Calculated properties

## trigonal RaSe3Sr2 [P-3m1], +2% (11-20) biaxial strain
r²SCAN results
static dielectric constant κ: 12.0

## orthorhombic KRbSnTe4Zn [I222]
GGA-PBEsol results
remark: doubtful
static dielectric constant κ: 12.7

## elpasolite AgBiCl6Cs2, -1.6% (001) biaxial strain
r2SCAN+D3(BJ)-ATM results
static dielectric constant κ: 10.3

## MgCd2ZnSe4 [Pm]
r²SCAN results
static dielectric constant κ: 8.9

## hexagonal AgAl2CuO4 [P-6m2]
LDA+U results
static dielectric constant κ: 9.6

## tetragonal AgCl3Na2 [I4/mmm]
GGA-PBEsol results
static dielectric constant κ: 8.5

## orthorhombic Cs2PdTe2 [Immm]
GGA-PBEsol results
static dielectric constant κ: 10.8

## rhombohedral CoH6Lu [R-3m]
GGA-PBEsol results
static dielectric constant κ: 44.9

## monoclinic ordered Na1.5Li0.5ZrSe3 [C2/m]
GGA-PBEsol results
static dielectric constant κ: 36.7

## monoclinic La2O7Si2 [C2/m]
r²SCAN results
static dielectric constant κ: 10.6

## RbCsS [F-43m]
GGA-PBEsol results
static dielectric constant κ: 6.9

## trigonal ClCsO6Ti [P312], -1.2% (0001) biaxial strain
r²SCAN results
static dielectric constant κ: 13.9

## orthorhombic ordered Sr0.5Ca0.5ZrO3 [Pmc2_1]
r²SCAN results
static dielectric constant κ: 35.6

## BaSr2La4O9 [R3]
GGA-PBEsol results
static dielectric constant κ: 37.2

## cubic Ba3GeO5 [P-43m]
r²SCAN results
static dielectric constant κ: 15.9

## Mg2GeO4 [Cmc21], on the lattice of Mg2SiO4
GGA-PBEsol results
static dielectric constant κ: 14.2

## tetragonal ClLuO4Sb2 [P4/mmm], +2.4% (100) biaxial strain
r2SCAN+D3(BJ) results
static dielectric constant κ: 44.0

## triclinic AlGaSe3TeZn [P1]
r²SCAN results
static dielectric constant κ: 9.5

## monoclinic ordered Cs1.5Rb0.5AuP [Pm]
r²SCAN results
remark: doubtful
static dielectric constant κ: 14.2

## CaHfF6 [Fm-3m]
r²SCAN results
static dielectric constant κ: 5.2

## hexagonal ordered Mg0.5Hg0.5O [P6_3/mmc]
GGA-PBEsol results
static dielectric constant κ: 8.8

## orthorhombic ordered In0.25Al0.75Sb [Pmm2]
GGA-PBEsol results
remark: doubtful
static dielectric constant κ: 14.6

## rhombohedral Br6CaIn2Pb [R3]
r²SCAN results
static dielectric constant κ: 17.8

## tetragonal CuNa4O2RbSe [P4/mmm]
r²SCAN results
static dielectric constant κ: 8.6

## trigonal AlAs3Ga2 [P31m]
GGA-PBEsol results
remark: doubtful
static dielectric constant κ: 13.8

## rhombohedral ordered K1.5Li1.5P [R-3m]
r2SCAN+D4 results
static dielectric constant κ: 13.9

## cubic Ba3O5Si [P-43m]
GGA-PBEsol results
static dielectric constant κ: 15.9

## rhombohedral Ba2CaO3S3Zn3 [R3], -3% (0001) biaxial strain
GGA-PBEsol results
static dielectric constant κ: 11.1

## monoclinic H6Li3NaRb2 [C2]
r2SCAN+D3(BJ) results
static dielectric constant κ: 9.3

## monoclinic AgO2Rb [C2/c]
GGA-PBEsol results
static dielectric constant κ: 6.4

## Sr2Ca2SbBiO [I4mm], -2% uniaxial strain along [001]
r²SCAN results
remark: doubtful
static dielectric constant κ: 17.5

## triclinic Ga2O3S3Si2 [P1]
GGA-PBEsol results
static dielectric constant κ: 12.0